Simulation summary

Within HISS, interstitial C near the interface of SiO2 on the polar faces of 4H-SiC (6.8 Å deep in the 4H-SiC from interface 1, Si face (0001) in contact with SiO2, bonds to 1 C + 2 Si in charge state +2, to 1 C + 3 Si in charge state -2) (remark: one site in one model; a lower state of another sort isn't counted; the same calculation in HSE06 missed its lab check) is found to have a thermodynamic charge-state transition energy (+2/+1) measured from the valence band top of 4H-SiC of 1.12 eV.